{"compound": "HfO2", "space_group": "#29", "system": "Sc–Zr defect pair (ScHf–ZrHf), charge 0, spin 1/2, about C1 symmetry, nucleus: O with 3 Hf at 2.04 to 2.16 Å, 2.74 Å from the atom with the most spin", "method": "DD-PBE0 on HSE06 geometries", "remark": "the electron may be partly the host's own", "isotropic ¹⁷O hyperfine constant A_iso [MHz]": -4.95, "axial component of the ¹⁷O hyperfine tensor, (A∥ − A_iso)/2 [MHz]": -5.02, "nuclear quadrupole coupling constant of ¹⁷O [MHz]": 2.33, "Voronoi atomic spin population ρ [electrons]": 0.027}
{"compound": "monoclinic ZrO2", "space_group": "#14", "system": "Os-for-Zr substitution (OsZr), charge +2, spin 1, about C1 symmetry, nucleus: O with 1 Os at 2.02 Å and 3 Zr at 2.24 to 2.39 Å, 2.02 Å from the atom with the most spin", "method": "DFT-HSE06", "isotropic ¹⁷O hyperfine constant A_iso [MHz]": -4.49, "axial component of the ¹⁷O hyperfine tensor, (A∥ − A_iso)/2 [MHz]": -4.84, "nuclear quadrupole coupling constant of ¹⁷O [MHz]": -5.68, "ηQ": 0.35, "Voronoi atomic spin population ρ [electrons]": 0.087, "s-projected spin magnetization within the atom's PAW sphere [electrons]": 0.001}
{"compound": "α-Al2O3", "space_group": "#167", "system": "C–La defect pair (CAl–LaAl), charge 0, spin 1/2, about C1 symmetry, nucleus: O with 1 C at 1.34 Å, 2 Al at 1.90 to 2.10 Å and 1 La at 2.19 Å, 1.34 Å from the atom with the most spin", "method": "DD-PBE0 on HSE06 geometries", "isotropic ¹⁷O hyperfine constant A_iso [MHz]": -37.4, "axial component of the ¹⁷O hyperfine tensor, (A∥ − A_iso)/2 [MHz]": -13.6, "nuclear quadrupole coupling constant of ¹⁷O [MHz]": -8.54, "Voronoi atomic spin population ρ [electrons]": 0.068}